First-principles data

Crystal  Space group  Case  Method  Remark  Result
Ca₂HfZrO₆  P2₁/c  Hᵢ center, under the most favorable growth conditions for the defect  r2SCAN with HSE06 band edges  further charges may be stable  defect formation energy at the valence band maximum (q = +1) -2.03 eV; defect formation energy at the valence band maximum (q = -1) 6.59 eV
cubic spinel zinc indium sulfide  -  V_{In} center  hybrid DFT (HSE06)  further charges may be stable  (3+/+) level relative to the valence band maximum 0.61 eV; (3+/+) level's depth below the conduction band minimum 1.75 eV; (+/-) level relative to the valence band maximum 1.36 eV; (+/-) level's depth below the conduction band minimum 1.00 eV; (-/3-) level relative to the valence band maximum 1.66 eV; (-/3-) level's depth below the conduction band minimum 0.70 eV
YbPd2Ge2  I4/mmm  (101) surface, ending in Yb over Pd and, on the other side, ending in Pd over Ge  DFT (r2SCAN)  -  averaged surface energy E_surf 1.18 J/m2; mean surface stress (f_xx + f_yy)/2 (tension positive) 0.6 N/m
K3NbSe4  Pnma  Mo on Nb's site  hybrid DFT (HSE06)  -  (+/0) level relative to the valence band maximum 1.23 eV; (+/0) level's depth below the conduction band minimum 1.43 eV; (0/-) level relative to the valence band maximum 2.06 eV; (0/-) level's depth below the conduction band minimum 0.59 eV
c-indium oxide  -  V_{In}-V_{O} associate  DFT (r2SCAN)  -  pairing energy for V_{In}³⁻ + V_{O}²⁺ -> (V_{In}-V_{O})⁻ (energy released on pairing) 3.19 eV
scheelite calcium tungstate  -  self-trapped hole polaron  DFT (r2SCAN)  -  polaron binding energy 0.45 eV; trap level above the valence band edge 1.65 eV; distortion energy E_dist 1.20 eV
Cu₂MgSiTe₄  I4̄2m  Si_{Mg} center  r2SCAN+rVV10 with HSE06 band edges  further charges may be stable  full width at half maximum of the emission band at room temperature for electron capture at charge +1 0.29 eV
WO(P2O7)  C2/m  -  r2SCAN+rVV10  -  area-normalized exfoliation energy 17.7 meV/Å²; exfoliation energy 29 meV/atom; monolayer ionization potential 8.50 eV; single-layer electron affinity 5.90 eV